With r²SCAN, we obtain for a (112̄0)-oriented surface of GeSi₃C₃Sn (P3m1) (8.3-Å-thick slab) a surface energy of 0.92 J/m2.
With optB86b-vdW, we obtain for the (010) surface of BaNCSCl (P21/m) (6.9 Å film) (remark: doubtful: it includes the strain energy of another functional's geometry) a surface energy of 0.45 J/m2.
When Ag (Fm-3m) is measured, the mean surface energy is 1.1 J/m² (solid-vapour, at the melting point). With vdW-DF, we obtain for a (001)-oriented surface of Ag (10.1-Å-thick slab) a surface energy of 0.82 J/m2.
With PET-OMat-S (machine-learned potential), we obtain for the (110) surface of rock-salt PbTe (Fm-3m) (11.5 Å film) a surface energy of 0.34 J/m2.
Calculations on a (112̄0)-oriented surface of Ga₅PAs₄ (R3m) (4.0-Å-thick slab) with r²SCAN (remark: doubtful: it includes the strain energy of another functional's geometry) yield a surface energy of 0.57 J/m2.
With r²SCAN, we obtain for a (010)-oriented surface of Sr₃P₄ (Fdd2) (12.9-Å-thick slab) a surface energy of 0.60 J/m2.
When SiO2 (amorphous) is measured, the mean surface energy is 0.27 J/m² (surface enthalpy). With r2SCAN+D3(BJ), we obtain for the (001) surface of stishovite (SiO2) (P42/mnm) (8.0 Å film) a surface energy of 3.08 J/m2.
With PBEsol, we obtain for a (110)-oriented surface of IrCoAl₂ (Fm3̄m) (16.5-Å-thick slab) a surface energy of 2.17 J/m2.
With PBEsol, we obtain for a (010)-oriented surface of InGa₅As₆ (Cm) (12.2-Å-thick slab) a surface energy of 0.67 J/m2.
Calculations on the (110) surface of chalcopyrite AgGaS2 (I-42d) (10.0 Å film) with r²SCAN yield a surface energy of 0.46 J/m2.
With PET-OMat-S (machine-learned potential), we obtain for a (100)-oriented surface of CuBiOTe (P4/nmm) (4.0-Å-thick slab) a surface energy of 0.25 J/m2.
Calculations on a (112̄0)-oriented surface of CaCu₂ZrSn₂ (R3m) (9.0-Å-thick slab) with MACE-MPA-0 (machine-learned potential) yield a surface energy of 1.06 J/m2.
Calculations on the (110) surface of TiRhCoAl (P4mm) (6.4 Å film) with PBEsol yield a surface energy of 1.95 J/m2.
With PET-OMat-S (machine-learned potential), we obtain for a (010)-oriented surface of C54-TiSi₂ (10.2-Å-thick slab) a surface energy of 1.85 J/m2.
Calculations on a (110)-oriented surface of RuNiGe₂ (P4/mmm) (8.6-Å-thick slab) with PBEsol yield a surface energy of 0.96 J/m2.
With LDA, we obtain for a (101̄0)-oriented surface of VMoN₂ (P6₃/mmc) (7.3-Å-thick slab) (remark: doubtful: it includes the strain energy of another functional's geometry) a surface energy of 3.10 J/m2.
With PBEsol, we obtain for a (112̄0)-oriented surface of YScAl₂N₄ (R3̄m) (4.7-Å-thick slab) a surface energy of 2.62 J/m2.
Calculations on a (0001)-oriented surface of corundum-type In₂O₃ (7.4-Å-thick slab) with PBE yield a surface energy of 0.98 J/m2.
Calculations on a (100)-oriented surface of RuGa₃ (P4₂/mnm) (9.6-Å-thick slab) with LDA yield a surface energy of 2.21 J/m2.
Calculations on a (100)-oriented surface of CaAg (Cmcm) (6.1-Å-thick slab) with PBEsol yield a surface energy of 0.77 J/m2.
Calculations on a (112̄0)-oriented surface of ScYAlN₃ (P3m1) (6.3-Å-thick slab) with PBEsol (remark: doubtful: it includes the strain energy of another functional's geometry) yield a surface energy of 2.13 J/m2.
With LDA, we obtain for a (100)-oriented surface of TaNbN (P4/nmm) (4.7-Å-thick slab) (remark: doubtful: it includes the strain energy of another functional's geometry) a surface energy of 3.07 J/m2.
Calculations on a (101̄0)-oriented surface of VN (P6₃/mmc) (9.5-Å-thick slab) with r²SCAN (remark: doubtful: it includes the strain energy of another functional's geometry) yield a surface energy of 2.29 J/m2.
Calculations on a (100)-oriented surface of LaIrSi₃ (I4mm) (6.4-Å-thick slab) with PBE yield a surface energy of 1.22 J/m2.